1. FeGeSi (Ima2, #46), (010)-oriented surface, film thickness 8.5 Å: PBEsol nearest-neighbor distance averaged over all atoms 2.350 angstrom, vertical distance between the film's topmost and bottommost nuclei 7.578 angstrom, minimum interatomic distance 2.273 angstrom